At the HISS level, vanadium (V, which isn't a vacancy) on Si's site in β-Si3N4 in P63/m (net spin 0 μB at charge +1 and 1 μB at charge 0) (remark: such values missed their lab check) shows an emission width at 0 K (electron capture at charge +1) of 0.67 eV. At the ωB97X-D3(BJ) level, gaseous PtI3 (name: platinum triiodide) shows a zero-point energy of 0.047 eV. At the r²SCAN+rVV10 level, the reaction C5HF6O2* + H2 → Hhfac + H* at a full inhibitor layer of hexafluoroacetylacetone (enol) (bound by Hhfac + OH* → C5HO2F6* + H2O; 0.7 per nm²) on model SiOCH: methylated a-SiO2, 2.8 Si-CH3 nm⁻², 1.4 OH nm⁻² (1.45 nm² supercell) (remark: this method missed its lab check on layers' densities and losses; one patch of a glass that a learned potential made; the slab may have a lower form) shows an activation barrier (from the adsorbed state) of 1.65 eV, a transition-state energy (relative to the separated reactants) of 1.61 eV, a reaction energy (from the separated reactants to the adsorbed products) of 0.37 eV, a reaction energy (from the separated reactants to the separated products) of 0.98 eV and a desorption energy of the gaseous product of 0.61 eV. At the optB88-vdW//rev-vdW-DF2 level, CH3N(CH3)CHC(CH2)O on Ni-terminated delta-Ni2Si(100) (axes b < a < c) (remark: the same calculation in rev-vdW-DF2 missed its lab check) shows a formation energy (against CH4(g), H2O(g), NH3(g) and H2(g)) of 4.14 eV. At the PBE0-D3(BJ)//ωB97X-D3(BJ) level, the reaction SiF(NCO)(g) + e⁻ → Si(NCO)⁻(g) + F(g) (remark: not checked against measurements) shows a thermochemical threshold energy at 0 K of 4.76 eV. According to transition-state theory on r²SCAN+rVV10, MoCl5 adsorbed on a full inhibitor layer of butanethiol (bound by BuSH → C4H9S* + ½ H2; 5.9 per nm²) on bare molybdenum(110) (1.54 nm² supercell) (remark: not checked against measurements; each molecule is taken to wait as the bound ion; it binds more strongly between the inhibitors; the adsorbed precursor is ionized, so this holds only at about one per cell; with estimated vibrations) has a Arrhenius activation energy of molecular desorption (400 °C) of 1.60 eV, a log10 of the prefactor of molecular desorption in s⁻¹ (400 °C) of 16.8, a log10 of the rate constant of molecular desorption in s⁻¹ (250 °C) of 1.4, a log10 of the rate constant of molecular desorption in s⁻¹ (400 °C) of 4.8 and a log10 of the rate constant of molecular desorption in s⁻¹ (550 °C) of 7.0. According to scalar-relativistic r²SCAN, a two-atom system of uncharged W and Ir in free space (interaction energy as a fraction of the bare internuclear repulsion, lowest state identified) (remark: not checked against measurements; lacks spin-orbit coupling, which matters here) has a screening function (1.1 Å apart) of 0.00230, a screening function (1.2 Å apart) of 0.00150, a screening function (1.3 Å apart) of 0.000955, a screening function (1.4 Å apart) of 0.000581, a screening function (1.5 Å apart) of 0.000326 and a screening function (1.6 Å apart) of 0.000154. At the r²SCAN+rVV10 level, the reaction Ga (adatom) + Si (top layer) → Ga (top layer) + Si (adatom) (incorporation of an adatom) on 2×1-reconstructed clean Si(001) surface at −1.5% biaxial in-plane strain (2.29 nm² surface cell) shows a mean length of the Ga atom's bonds to the host (as an adatom) of 2.59 Å and a mean length of the Ga atom's bonds to the host (in the top layer) of 2.37 Å. According to ωB97M-V//r²SCAN+rVV10, the reaction HfCl4 → HfCl3* + Cl* at a full inhibitor layer of (dimethylamino)trimethylsilane (bound by SiMe3(NMe2) + H* → SiC3H9* + C2H7N; 3.4 per nm²) on amorphous InGaZnO4 with 6.9 OH/nm² (1.16 nm² supercell) (remark: not checked against measurements; from a constrained structure, not a true saddle; one patch of a glass that a learned potential made; the slab has a lower form) has a transition-state energy (relative to the separated reactants) of 0.68 eV, an activation barrier (from the adsorbed state) of 1.11 eV and a shift of the transition-state energy by the inhibitor (inhibited less uninhibited surface, each at its best site) of 2.62 eV. According to rev-vdW-DF2//r²SCAN+rVV10, the removal of one surface atom as SiH2(g) on 4H-SiC(0001), with one H on each top Si atom, after adsorbing 6.1 H per nm² (0.98 nm² surface cell) (remark: not checked against measurements; a rebuilt layer, which a real surface needn't reach; an upper bound; on the hexagonally stacked one of this polytype's two terraces) has a removal energy (at the easiest site found, with any ligands taken from the surface) of 3.73 eV. According to r²SCAN+rVV10, octafluorocyclobutane adsorbed on bare α-Al2O3(0001) (non-dissociative adsorption, θ = 0.73 nm⁻²) (remark: not checked against measurements) has an adsorption energy (negative if bound) of -0.68 eV. According to r²SCAN, an O atom (bonded to 3 Ga and 1 Zn at 1.93 to 2.09 Å) in amorphous In-Ga-Zn oxide (In:Ga:Zn = 1:3:2) (defect-free, quenched sample 2) (remark: such values missed their lab check; a learned potential made the glass; the sign means little, as η is near 1) has a quadrupole coupling C_Q of ¹⁷O of 1.63 MHz and a field-gradient asymmetry η of 0.90. According to rev-vdW-DF2, the bond scission of adsorbed SiHCl3 that gives SiCl3* and H* on ruthenium (0001) (remark: this method missed its lab check; it probably has a faster way to split; the saddle is mainly another motion than the bond's breaking) has an activation barrier from the adsorbed reactant of 0.12 eV and an energy of the transition state relative to the gas-phase reactant of -0.45 eV. At the rev-vdW-DF2 level, atomic I adsorbed on Sc/Si-terminated ScSi(010) (axes c < a < b) (remark: the program warned about an electronic state) shows a shortest bond from adsorbate I to surface Sc of 3.01 Å. According to r²SCAN on r²SCAN+rVV10 geometries, a vacuum-separated HfO2 (101) slab containing 6 cation planes and constructed from the tetragonal structure (space group P42/nmc) (Miller indices based on a 3.6 × 3.6 × 5.2 Å unit cell, unpassivated, 2 La_Hf + 1 V_O per 45 Å² cell, La in the first subsurface cation layer) (remark: the same calculation in r2SCAN+rVV10 missed its lab check; the doped film is only metastable; includes the doped film's leaving its phase with the dopants in the middle) has a segregation energy from the film's middle (negative if favorable) of 0.237 eV per La. According to scalar-relativistic r²SCAN, a two-atom system of uncharged Sc and Rb in free space (lowest-energy state found, separate α and β spatial orbitals) (remark: spin-contaminated, so the true ground state's may differ) has a net number of unpaired spins (1.2 Å apart) of 0.00.